Simulation summary

- tetragonal Ca-Mg-In compound CaMgIn5 [P4/mmm]: r²SCAN Fermi-level density of states 0.37 per eV per atom
- tetragonal calcium rhodium gallium phosphide Ca2Rh5GaP2 [P4/mbm]: r²SCAN Fermi-level density of states 0.26 per eV per atom
- monoclinic Ba-Mg-In compound Ba3MgIn3 [C2/m]: r²SCAN Fermi-level density of states 0.94 per eV per atom
- LaNiRhZn [R3m]: r²SCAN Fermi-level density of states 0.62 per eV per atom
- CaCuGa2 [Cmcm]: r²SCAN Fermi-level density of states 0.28 per eV per atom
- Sc3NbNi8 [R3m]: r²SCAN Fermi-level density of states 0.83 per eV per atom
- tetragonal Hf-Zr-Nb-Pd compound HfZrNbPd [P4mm]: r²SCAN Fermi-level density of states 0.79 per eV per atom
- cubic osmium diselenide (OsSe2) [Pa-3]: r²SCAN Fermi-level density of states 0.017 per eV per atom